Task: estimate the SevenNet-l3i5 (machine-learned potential) result for YInRu2O7 in Imma, #74 (remark: not the ground state).
Answer: cell volume per atom 12.0 Å^3/atom

Q: What does LDA give for ScMnPt2 in P4/mmm?
A: The magnetic moment is 0.97 μB/atom.